Simulation summary

formula, space group, system, method, remark, result
α-aluminum oxide, -, "Sb on the Al site, defects of charge +2 at 1×10²⁰ cm⁻³, no scattering by free electrons or holes, mean over crystal directions", PBEsol (partly with r2SCAN force constants) + T-matrix and Boltzmann transport, the same calculation in r2SCAN missed its lab check on dopants that give free carriers; the defect's scattering is probably a little low, reduction of the lattice thermal conductivity at 300 K 27 %; added thermal resistivity at 300 K 10 m K/kW
indium gallium zinc oxide (ZnInGaO₄), R3m, "Pt on the In site, modeled as ordered, 1 x 10^20 defects per cm^3 of charge +1, ignoring phonon scattering by free carriers, mean over all directions", r2SCAN + T-matrix and Boltzmann transport, "this method missed its lab check on dopants that give free carriers; the defect's scattering is probably a little low; the real, disordered material conducts heat much less well; probably a little high, from the phonon mesh", reduction of the lattice thermal conductivity at 300 K 8.6 %; added thermal resistivity at 300 K 3.8 m K/kW
zincblende aluminium phosphide, -, "Cu interstitial, charge +1, defect conc. 1E20 cm-3, w/o free-carrier scattering", HSE06 (partly with r2SCAN force constants) + T-matrix and Boltzmann transport, the same calculation in r2SCAN missed its lab check on dopants that give free carriers; the defect's scattering is probably a little low, reduction of the lattice thermal conductivity at 300 K 56 %; added thermal resistivity at 300 K 12 m K/kW
germanium (Ge), -, "W substitutional, charge state 0, 2 unpaired spins, defect concentration 1e20 cm⁻³", HSE06 (partly with r2SCAN force constants) + T-matrix and Boltzmann transport, "the same calculation in r2SCAN missed its lab check; leaves out scattering by the defect's spin or reorientation; from a small supercell, whose images affect the defect strongly", reduction of the lattice thermal conductivity at 300 K 42 %; added thermal resistivity at 300 K 11 m K/kW
cubic boron nitride, -, "Ge on the B site, charge +1, defect conc. 1E20 cm-3, w/o free-carrier scattering", r2SCAN + T-matrix and Boltzmann transport, this method missed its lab check on dopants that give free carriers; the defect's scattering is probably a little low, reduction of the lattice thermal conductivity at 300 K 57 %; added thermal resistivity at 300 K 1.6 m K/kW
monoclinic gallium(III) oxide, -, "S on the O site, O site (CN = 3, two octahedral Ga neighbors), charge state 0, defect density 1e20 cm^-3, mean over crystal directions", PBEsol (partly with r2SCAN force constants) + T-matrix and Boltzmann transport, "the same calculation in r2SCAN missed its lab check; probably a little high, from the phonon mesh", reduction of the lattice thermal conductivity at 300 K 6.8 %; added thermal resistivity at 300 K 4.3 m K/kW
wurtzite AlN, P63mc, "Pb on Al's site, charge -1, no free-carrier scattering, 1e20 defects/cm³, averaged over directions", r2SCAN + T-matrix and Boltzmann transport, this method missed its lab check on dopants that give free carriers; the defect's scattering is probably a little low, reduction of the lattice thermal conductivity at 300 K 73 %; added thermal resistivity at 300 K 8.0 m K/kW
beta-silicon nitride, P6₃/m, "B on the N site, N site at Wyckoff 2c (C_3 axis), q = 0, B relaxed off-site, 1×10²⁰ defects/cm³, orientational average", r2SCAN + T-matrix and Boltzmann transport, this method missed its lab check; this method makes the pure crystal's conductivity far too high; a defect's relative effect may be much too large, reduction of the lattice thermal conductivity at 300 K 35 %